{"compound": "W9Au3C8", "space_group": "P-6m2", "method": "r2SCAN meta-GGA", "calculated density [g/cm³]": 16.55, "energy relative to competing phases [meV atom⁻¹]": 35, "crystal binding energy relative to isolated atoms [eV atom⁻¹]": 7.25, "Fermi-level density of states [per eV per atom]": 0.15}